We ran DD-PBE0 on HSE06 geometries on interstitial Si in 4H-SiC in P63mc (4H polytype, charge +1, spin 1/2, about C1 symmetry, nucleus: Si with 3 C at 1.84 to 1.86 Å and 6 Si at 2.31 to 2.36 Å, part of the defect, 2.36 Å from the atom with the most spin) (remark: this charge is never the stable one; probably depends on the cell's size; sensitive to the k-mesh; the isotropic part lacks core polarization) and found that its isotropic ²⁹Si hyperfine coupling a is -19.8 MHz and its axial ²⁹Si hyperfine coupling b (A∥ = a + 2b) is -2.77 MHz.